First-principles data

AlB₂N₃ in Amm2 by PBE+D3(BJ) → longest N bond length in the first coordination shell 1.653 Å
GeN₈Si₂Sn₃ in Pm, uniaxial [010] strain of +1.5% by DFT (PBE) → longest N bond length in the first coordination shell 2.085 Å, average Poisson strain -0.258 %
CHf₂N₄Ti₃ in C2/m, under biaxial strain of +3% in the (100) plane by DFT-LDA → longest N bond length in the first coordination shell 2.265 Å, out-of-plane strain ε⊥ for the (100) orientation -1.372 %
HfN₃Zr₂ in P2/m, under biaxial strain of +1.5% in the (001) plane by DFT (PBE) → longest N bond length in the first coordination shell 2.344 Å, out-of-plane strain ε⊥ for the (001) orientation -1.248 %
HfN₈TiZr₆ in P2/m, uniaxial [010] strain of -1.5% by r2SCAN meta-GGA → longest N bond length in the first coordination shell 2.328 Å, average Poisson strain 0.395 %
CrN₂Nb in Pmm2, uniaxial [001] strain of +1.2% by DFT (PBEsol) → longest N bond length in the first coordination shell 2.166 Å, average Poisson strain -0.233 %
GeSi5N8 in Pm, -2.4% biaxial strain in the (010) plane by DFT-LDA → longest N bond length in the first coordination shell 1.800 Å, out-of-plane strain ε⊥ for the (010) orientation 1.202 %
FeLi₃N₂ in Ibam, P = 4 GPa by DFT (PBEsol) → longest N bond length in the first coordination shell 2.099 Å, relative volume variation -3.385 %
MnN₂Si in Pna2₁ by r2SCAN meta-GGA → longest N bond length in the first coordination shell 1.749 Å
BN in Fmm2, -1.2% uniaxial strain along [100] by rev-vdW-DF2 → longest N bond length in the first coordination shell 1.449 Å, average Poisson strain 0.223 %
Ge₂N₈Si₃Sn in Pm, under biaxial strain of +2.4% in the (001) plane by DFT (PBEsol) → longest N bond length in the first coordination shell 2.014 Å, out-of-plane strain ε⊥ for the (001) orientation -1.723 %
N₂NbTa in C2/m, uniaxial [100] strain of -1.6% by r2SCAN meta-GGA → longest N bond length in the first coordination shell 2.361 Å, average Poisson strain 0.549 %
Ti2Nb3CN4 in Immm, +1.2% biaxial strain in the (010) plane by DFT (PBEsol) → longest N bond length in the first coordination shell 2.220 Å, out-of-plane strain ε⊥ for the (010) orientation -0.500 %
InN₄Sc₃ in C2/m, uniaxial [001] strain of +1.5% by DFT (PBE) → longest N bond length in the first coordination shell 2.353 Å, average Poisson strain -0.280 %
Ge2Sn3SiN8 in Pm, +0.75% biaxial strain in the (100) plane by r2SCAN meta-GGA → longest N bond length in the first coordination shell 2.089 Å, out-of-plane strain ε⊥ for the (100) orientation -0.705 %